Simulation summary

formula, space group, system, functional, result
IrAl3, P42/mnm, "Fe dopant on an Ir site, 1 in 8", HSE06, ΔE_sub 2.6 eV
Hf3Ge2, P4/mbm, "Ir dopant on a Ge site, 1 in 12", r2SCAN, lattice parameter along the a axis 7.110 angstrom; cell parameter along the c axis 3.725 angstrom; average bond length at the dopant site (9 nearest neighbors) 2.767 angstrom; relative change in volume per atom 0.434 %